DFT results

(100) MgSeO4 surface (I-4, No. 82), 8.1 Å thin film
functional: r2SCAN meta-GGA
valence band maximum below the vacuum level: 9.15 eV

(11-20) ZnAlSbTe surface (R3m, No. 160), 6.5 Å thin film
functional: HSE06 hybrid DFT
valence band maximum below the vacuum level: 5.51 eV

CaLaCuTe3 (P21/m), (010) surface, 8.6 Å film
functional: HSE06 hybrid DFT
valence band maximum below the vacuum level: 5.17 eV

(110) BaGeP2 surface (I-42d, No. 122), 15.2 Å thin film
functional: r2SCAN+SOC
valence band maximum below the vacuum level: 3.96 eV

(001) MoGe2O6 surface (C2/c, No. 15), 5.3 Å thin film
functional: GGA-PBEsol
valence band maximum below the vacuum level: 6.50 eV

Cd3S2Te (Imm2), (010) surface, 19.3 Å film
functional: r2SCAN+D3(BJ)-ATM+SOC
valence band maximum below the vacuum level: 5.41 eV

(11-20) KLiPdCl6 surface (P312, No. 149), 6.3 Å thin film
functional: HLE16
valence band maximum below the vacuum level: 9.01 eV

Ga2SSeTe (Cm), (010) surface, 7.8 Å film
functional: GGA-PBEsol
valence band maximum below the vacuum level: 5.57 eV

(100) InAl2As2Sb surface (I-4m2, No. 119), 4.2 Å thin film
functional: r2SCAN meta-GGA
valence band maximum below the vacuum level: 5.32 eV

WMoTe3Se, two-dimensional crystal
functional: rev-vdW-DF2
remark: doubtful
valence band maximum below the vacuum level: 4.94 eV

CdZn4Se4Te (I-4m2), (100) surface, 4.1 Å film
functional: mBEEF
valence band maximum below the vacuum level: 5.83 eV

(11-20) CaCuAs surface (P-6m2, No. 187), 4.1 Å thin film
functional: r2SCAN meta-GGA
valence band maximum below the vacuum level: 3.40 eV

MnS2, two-dimensional crystal
functional: HSEsol
valence band maximum below the vacuum level: 6.03 eV

(100) In3PAs2 surface (Imm2, No. 44), 6.4 Å thin film
functional: HSE06 hybrid DFT
valence band maximum below the vacuum level: 5.40 eV

(010) Ca6S5 surface (C2/m, No. 12), 6.0 Å thin film
functional: SOGGA
valence band maximum below the vacuum level: 3.37 eV

(001) KAlS2 surface (C2/c, No. 15), 7.6 Å thin film
functional: GGA-PBEsol
valence band maximum below the vacuum level: 5.58 eV

(010) RbAgH2Br4 surface (I222, No. 23), 4.0 Å thin film
functional: HSE06 hybrid DFT
valence band maximum below the vacuum level: 6.86 eV

RaS2 (C2/c), (010) surface, 7.2 Å film
functional: HSE06 hybrid DFT
valence band maximum below the vacuum level: 3.96 eV

(11-20) LuTlPo2 surface (R-3m, No. 166), 6.6 Å thin film
functional: WC
valence band maximum below the vacuum level: 4.02 eV

(010) FrRbCu2Te2 surface (Cm, No. 8), 6.5 Å thin film
functional: r2SCAN+rVV10
valence band maximum below the vacuum level: 3.88 eV

(001) CaMgS2 surface (Cmcm, No. 63), 13.7 Å thin film
functional: r2SCAN meta-GGA
valence band maximum below the vacuum level: 5.33 eV

TiGeTe6 (C2/m), sheet, 2 layers
functional: r2SCAN+D3(BJ)
valence band maximum below the vacuum level: 4.89 eV

(110) BeSnSb2 surface (I-42d, No. 122), 10.7 Å thin film
functional: r2SCAN meta-GGA
valence band maximum below the vacuum level: 4.74 eV

(11-20) SrHfP2 surface (R3m, No. 160), 7.6 Å thin film
functional: r2SCAN meta-GGA
valence band maximum below the vacuum level: 3.61 eV

(110) CoAsO4 surface (Imma, No. 74), 4.0 Å thin film
functional: HSE06 hybrid DFT
valence band maximum below the vacuum level: 8.55 eV

HgZn4STe4 (Imm2), (100) surface, 8.5 Å film
functional: r2SCAN+D3(BJ)
valence band maximum below the vacuum level: 5.61 eV

(101) TlAlPo2 surface (I4/mcm, No. 140), 5.4 Å thin film
functional: mTASK
valence band maximum below the vacuum level: 4.73 eV

(110) GeTe2 surface (I-42d, No. 122), 16.4 Å thin film
functional: HSE06 hybrid DFT
valence band maximum below the vacuum level: 5.25 eV

WMoSSe3, neutral Va_Se center (site 1 of 3) in a sheet, 36 atoms/cell
functional: r2SCAN meta-GGA
remark: doubtful
valence band maximum below the vacuum level: 5.74 eV

ScCuO2, (11-20) film, about 10 Å thick, with Al for the outermost Sc
functional: r2SCAN meta-GGA
valence band maximum below the vacuum level: 5.25 eV

(110) Cu2CdSiS2Se2 surface (Fmm2, No. 42), 8.3 Å thin film
functional: HSE06 hybrid DFT
valence band maximum below the vacuum level: 6.12 eV

(010) CdHg4SeTe4 surface (Imm2, No. 44), 9.1 Å thin film
functional: DFT-LDA
valence band maximum below the vacuum level: 5.20 eV